Formula, Symmetry, System, Theory, Remark, Result
cesium yttrium manganese bromide CsYMnBr6, "P312, trigonal", -, DFT-LDA, doubtful, CBM effective mass 4.80 m_e
Ti2WCu4Al intermetallic, "P2_1/m, monoclinic", "(001) slab, 11.3 Å thick layer", rev-vdW-DF2, doubtful: it includes the strain energy of another functional's geometry, γ_surf 2.16 J/m²